Within r²SCAN+rVV10, the reaction O-H* + AlCl3 → O-AlCl2* + HCl (first ligand exchange) on wurtzite ZnO(101̄0) with a hydroxylated surface: terminal OH 3.0 nm⁻², bridging OH 3.0 nm⁻², H₂O 3.0 nm⁻² (surface cell area 1.34 nm²) (remark: other bonds change too) is found to have a ZPE contribution to the barrier height from an intermediate of -0.21 eV, a zero-point energy correction to the transition-state energy relative to the separated reactants of 0.01 eV, a change in zero-point energy on adsorption, before reaction of 0.04 eV and a ΔZPE of reaction (separated reactants → separated products) of -0.12 eV.
The etch step (*Si)2(*SiF)SiF → the surface without it + SiF2(g) (SiF2 leaving, with its neighbour's F; doped with P; P in place of a subsurface Si, two bonds from the site) on Si(100)-(2×1), with one F on each dimer atom (1.18 nm² cell) was studied in r²SCAN+rVV10 (remark: for the first to leave a perfect terrace; for very heavy doping, and the dopant's effect is uncertain by about 0.1 eV; its k-points omit Γ, so the gap may be too wide), where its top of the slab's occupied states relative to vacuum at the end of the step, with any evolved gas removed equals -5.81 eV and its E_LUMO of the reacted slab (E_vac = 0, any gas product removed) equals -5.63 eV.
A Ga atom (bonded to 5 O at 1.85 to 2.15 Å) in amorphous In-Ga-Zn oxide (In:Ga:Zn = 1:2:1) (defect-free, quenched sample 7) was studied in HSE06 on r²SCAN geometries (remark: such values missed their lab check; a learned potential made the glass), where its ⁷¹Ga QCC (C_Q) equals -23.9 MHz.
W(NtBu)2(NMe2)2 adsorbed on fluorinated bixbyite Y2O3(111), with 3.1 bridging F per nm² (molecular adsorption, coverage 0.52 nm⁻²) was studied in r²SCAN+rVV10, where its net QTAIM charge of the adsorbate equals -0.11 e and its vacuum level shift upon adsorption equals -0.53 eV.
Within PBEsol, the band of the scissor of NH2 bonded to Si (one mode per cell) at the reacting site after the step N-HfCl2(NH2)* + NH3 → N-HfCl(NH2)2* + HCl (earlier: HfCl4 binds at N-H and loses Cl as HCl, then NH3 replaces the grafted group's Cl with NH2, releasing HCl) on β-Si3N4(0001) with 6.0 NH2 and 6.0 NH per nm² (1.5 nm² cell) (remark: not checked against measurements; the product may have lower forms) is found to have an IR intensity per cell with the field normal to the surface of 18 km/mol.
An O atom (bonded to 3 Ga; 2.84 Å from the defect) at an O vacancy (charge 0; the missing O was bonded to 1 In, 2 Ga and 1 Zn; nearest metals Ga at 1.5 Å, Zn at 1.7 Å, Ga at 2.3 Å, In at 2.3 Å and Ga at 3.5 Å) in amorphous phase of In-Ga-Zn-O with 1:4:1 cation stoichiometry was studied in HSE06 on r²SCAN geometries (remark: such values missed their lab check; a learned potential made the glass), where its ¹⁷O QCC (C_Q) equals 5.19 MHz.
Within r2SCAN, Mo₃Si (Pm3̄n, #223) (Cr₃Si-type crystal, [010] shear loading on (001), cell otherwise free to relax) (remark: not checked against measurements; approximate; only a few wavevectors were tested) is found to have a true stress at the onset of the first instability (soft phonon mode) of 23.1 GPa and an engineering shear strain at the onset of instability of 28.5 %.
Within B2GP-PLYP-D3(BJ)//ωB97X-D3(BJ), the gas-phase dissociative electron attachment e⁻ + SiCl3(hfac) → SiCl2(hfac)⁻ + Cl (hfac: hexafluoroacetylacetonato) (remark: not checked against measurements) is found to have an Eth (thermochemical, 0 K) of 0.20 eV.
Within PBEsol on HSE06 geometries, interstitial Mn in zinc-blende SiGe (F-43m) (an ordered alloy, charge +1, spin 2, about C3v symmetry, nucleus: Si with 4 Ge at 2.39 to 2.40 Å, 4.61 Å from the atom with the most spin, mean of 6 alike) is found to have a Voronoi spin population of the atom of 0.004 electrons.
A Ga atom (bonded to 4 O; 3.70 Å from the defect) at an O vacancy with one H 2.3 Å away (charge -1; as H on metal; the missing O was bonded to 2 Ga and 1 Zn; the metals nearest to the vacant site are Zn at 1.2 Å, Ga at 1.7 Å, Ga at 2.5 Å, Ga at 3.0 Å and Ga at 3.1 Å) in amorphous Ga-Zn oxide (Ga:Zn = 2:1) was studied in r2SCAN (remark: not checked against measurements; a learned potential made the glass; metals trap two of the electrons; without the cell's charged background, about 0.2 eV higher per unit of positive charge; with the core hole its sign may differ), where its initial-state Ga 1s core-level binding energy shift relative to the Ga average in the defect-free film equals 0.11 eV and its initial-state Ga 1s core-level binding energy shift relative to the same atom in the defect-free structure equals -0.02 eV.
Within ωB97M-V//ωB97X-D3(BJ), the gas-phase ligand metathesis Sb(N(CH₃)₂)3 + AlH₃ → SbH(N(CH₃)₂)2 + AlH₂(N(CH₃)₂) is found to have an Eckart transmission coefficient for the highest-energy transition state at 100 °C of 1, an Eckart transmission coefficient for the highest-energy transition state at 200 °C of 1, an Eckart transmission coefficient for the highest-energy transition state at 300 °C of 1 and an Eckart transmission coefficient for the highest-energy transition state at 400 °C of 1.
the protonolysis channel of the gas-phase TaBr₅ + HN(CH₃)₂ reaction leading to Ta(N(CH₃)₂)Br₄ + HBr was studied in transition-state theory with Eckart tunneling on PW6B95-D3(BJ)//ωB97X-D3(BJ) (remark: the same calculation in ωB97M-V missed its lab check on rates; part of the path wasn't followed, so the barrier may be higher), where its log10 of the bimolecular rate constant in cm³/(molecule·s) at 100 °C (high-pressure limit) equals -20.8, its log10 of the bimolecular rate constant in cm³/(molecule·s) at 200 °C (high-pressure limit) equals -19.7, its log10 of the bimolecular rate constant in cm³/(molecule·s) at 300 °C (high-pressure limit) equals -18.9 and its log10 of the bimolecular rate constant in cm³/(molecule·s) at 400 °C (high-pressure limit) equals -18.3.